CuNb₂S₄ (copper niobium sulfide) in P3m1, trigonal by r2SCAN+rVV10 -> unscreened Drude plasma frequency ħω_p 2.41 eV, lowest of the three principal unscreened plasma energies 0.43 eV, lowest plasmon energy ħω_pl 0.82 eV, spectral width of the transmission window above the plasmon 0.84 eV, αs (opaque sample) 65 %, light transmittance τv of a 10 nm layer 41 %
Y-Rh-Pd-Sn compound Y₃Rh₂PdSn₃ in P-62m, hexagonal by DFT (r2SCAN) -> n(Y 4d) per atom summed over filled states 2.1, Y 4d-band center vs. EF (occupied states) -2.37 eV, n(Rh 4d) per atom summed over filled states 8.5, Rh 4d-band center vs. EF (occupied states) -2.21 eV, n(Pd 4d) per atom summed over filled states 9.3, Pd 4d-band center vs. EF (occupied states) -3.76 eV
Sc-Mg-Rh compound ScMg₂Rh in I4/mmm, tetragonal by DFT (r2SCAN) -> CIELAB lightness 78, CIE 1976 a* coordinate 4, CIE b* 5, C* 6
Sr3In2As4 in C2/c by r2SCAN+rVV10 -> barycentre of the filled part of the As 4p band referenced to the valence band edge Ev -2.04 eV
LaInSnGe (lanthanum indium tin germanide) in Pmmm, orthorhombic by DFT (r2SCAN) -> Ge 4s partial density of states at the Fermi level per eV per Ge atom 0.042, Ge 4p partial density of states at the Fermi level per eV per Ge atom 0.54
C30H22 in P-1 by hybrid DFT (HSE06) -> computed direct band gap 3.90 eV, computed Eg^SOC 3.82 eV
Ba3Sb2(PO4)4 in C2/c by hybrid DFT (HSE06) -> computed band gap 5.5 eV
Sr-Rh-Ir compound Sr₂RhIr₃ in R-3m, rhombohedral by DFT (r2SCAN) -> d ln M/d ln V 4.58, inverse volume compressibility 148 GPa
NaYCo2F8 in Cmmm by r2SCAN+U -> net spin moment 0.0 μB per atom
SrCoF5 in C2/c by r2SCAN+U shifted to the HSE06 gap -> absorption threshold for vertical transitions at α = 1 μm⁻¹ 4.94 eV, computed E_onset − Eg 0.57 eV, absorption threshold for vertical transitions at α = 10 μm⁻¹ 5.45 eV, optical absorption coefficient for vertical transitions at a wavelength of 589 nm 0.00 per μm, theoretical maximum power conversion efficiency of a 0.5 μm thick solar cell from direct absorption 0.0 %
MnFeTi₂O₆ (manganese iron titanium oxide) in P1, triclinic by r2SCAN+U -> CBM effective mass 5.70 m0
Y2ScGaN in P4/mmm by DFT (r2SCAN) -> real part of the relative permittivity at 633 nm 7.4, imaginary part of the relative permittivity at 633 nm 31
AgPuS₂ (silver plutonium sulfide) in P2₁/m, monoclinic by DFT (r2SCAN) -> dNN(Ag–S) 2.49 Å, dNN(Pu–S) 2.77 Å
Bi2NiRuO6 in P21/c by r2SCAN+U -> CBM effective mass 9.50 m0
La₅IrS₄ (lanthanum iridium sulfide) in I4/mmm, tetragonal by r2SCAN+rVV10 -> shear modulus μ 40.5 GPa, elastic modulus 105 GPa, Poisson ratio (ν) 0.29, density 6.60 g/cm3, inverse volume compressibility 83.0 GPa, elastic anisotropy index Aᵁ 1.2
Ca₃Ni₆Sb₄As₂ in Immm, orthorhombic by DFT (r2SCAN) -> ε2^inter(0.5 eV) 47, ε2^inter(0.75 eV) 30, ε2^inter(1 eV) 18, ε2^inter(1.25 eV) 17, ε2^inter(1.5 eV) 18, ε2^inter(2 eV) 14